- rutile HfO2 (001) surface (space group P42/mnm, no. 136), film thickness 8.0 Å: vdW-DF-C09 (remark: doubtful: it includes the strain energy of another functional's geometry) surface energy 2.4 J/m²
- Al2CaSi2 (space group P-3m1, no. 164): r²SCAN density of states within about 0.4 eV of the Fermi level 0.103 states/eV per atom
- Nb4Se7Te (space group P3m1, no. 156): GFN1-xTB (tight binding) density of states within about 0.4 eV of the Fermi level 1.077 states/eV per atom
- Cs4HFI2 (space group Cmmm, no. 65), Cl_F center, 1 of 4 replaced: PBE0 calculated widest gap near the Fermi level 4.665 eV, calculated gap between filled and empty levels 4.665 eV
- Ga5InAs2Sb4 (space group P3m1, no. 156), Se_As center (next to 4 Ga), 1 of 6 replaced: LAK calculated gap between filled and empty levels 0.000 eV
- ZnMnS2 (110) surface (space group P4/mmm, no. 123), film thickness 9.8 Å: LDA calculated band gap 0.0 eV
- BiScSb2Se3Te3, 2D form: PBE (remark: doubtful) ionization potential 5.6 eV
- Ga2GeSiO7 (space group Cm): rSCAN (remark: doubtful) hole mass (harmonic mean over directions) 2.118 m_e
- Cu3Ni2 (100) surface (space group C2/m, no. 12), film thickness 7.2 Å: LDA work function 5.1 eV
- InSc3N4 (space group Pmmm, no. 47), C_N center (site 3 of 5), 1 of 16 replaced: HSE06 (remark: doubtful) net spin moment of the cell 0.498 μB, largest spin moment on one atom 0.147 μB
- Cr (001) surface (space group Im-3m, no. 229), film thickness 12.7 Å: PBEsol (remark: doubtful) mean distance to the nearest neighbour 2.411 Å, distance between the film's outermost nuclei 11.16 Å, shortest distance between two atoms 2.385 Å
- Al2BAs3 (space group P3m1, no. 156), neutral V_Al center (site 1 of 2), 24 atoms/cell: HSE06 (remark: doubtful) net spin moment of the cell 0.500 μB, largest spin moment on one atom 0.084 μB
- Ta2O5 (space group Pmmn): PBEsol calculated widest gap near the Fermi level 2.121 eV, calculated gap between filled and empty levels 2.121 eV [experimental value: Ta2O5 (phase not stated): band gap 4.0 eV (n-type)]
- MoWS2Se2 (space group Pm, no. 6), neutral V_S center (site 2 of 4), 24 atoms per supercell, pure elements as reference: r²SCAN+D3(BJ) formation energy 3.6 eV
- PbSnSeTe (space group R3m), (11-20) surface, 6.7 Å film: PBE mean distance to the nearest neighbour 2.810 Å, distance between the film's outermost nuclei 4.521 Å, shortest distance between two atoms 2.668 Å
- beta-Ge3N4: PBEsol formation energy -0.2 eV per atom [experimental value: Ge3N4 (phase not stated): formation enthalpy -63 kJ/mol]
- SnSb2Te4 (space group R-3m, no. 166), 2D form, 1L nanosheet: LDA electron affinity 4.4 eV
- SnHfSr2O6 (100) surface (space group I4/m, no. 87), film thickness 8.7 Å: PBEsol (remark: doubtful: it includes the strain energy of another functional's geometry) surface energy 1.4 J/m²
- IrPtGeSi (space group Pmn21), (100) surface, 5.4 Å film: PW91 density of states within about 0.2 eV of the Fermi level 0.413 states/eV per atom
- IrTi3Si4 (space group Pm, no. 6), neutral V_Si center (site 2 of 4), 32 atoms per supercell, pure elements as reference: r²SCAN formation energy 1.1 eV
- InSc2Y2N5 (space group C2/m, no. 12): r²SCAN+SOC (remark: doubtful: it includes the strain energy of another functional's geometry) formation energy -1.6 eV per atom
- SnSi5C6 (space group Cm, no. 8), neutral V_C center (site 1 of 6), 36 atoms/cell: r²SCAN mean outward shift of the defect site's first shell of neighbours -0.094 Å, largest shift of a host atom 0.274 Å
- Pb5Ge3Se8, 2D form: PBE mean distance to the nearest neighbour 2.687 Å, height between the outermost atoms 2.867 Å, lattice constant a 8.928 Å, lattice constant b 16.94 Å, mean distance from Ge to its 3 nearest neighbours 2.646 Å, mean distance from Pb to its 3 nearest neighbours 2.918 Å
- SrAg2 (space group Imma), (110) surface, 10.3 Å film: AM05 density of states within about 0.2 eV of the Fermi level 0.450 states/eV per atom
- Li2ClBr (110) surface (space group P4/mmm, no. 123), film thickness 21.4 Å: PBEsol electron affinity 1.4 eV
- Al4CuRu (space group P4/mmm, no. 123): PBE (remark: doubtful: it includes the strain energy of another functional's geometry) formation energy -0.2 eV per atom
- Ta2Si3C5 (space group I-4m2, no. 119): LDA density of states within about 0.4 eV of the Fermi level 0.405 states/eV per atom
- zinc-blende AlAs (space group F-43m), (110) surface, 22.3 Å film: PBE ionization potential 5.3 eV [experimental value: AlAs (F-43m): ionisation energy 6 eV]
- C14 Os2Hf, Ti_Hf center, 1 of 12 replaced: r²SCAN substitution energy 0.6 eV
- VSe2 (space group P-3m1), Cl substituting for Se, 1 in 18: PBE+D3(BJ) substitution energy -1.0 eV
- Pb2SSe (11-20) surface (space group R3m, no. 160), film thickness 8.4 Å: LDA surface energy 0.4 J/m²
- WMoSeTe3 (space group Pm), sheet, 2 layers: r²SCAN+rVV10 calculated band gap 1.0 eV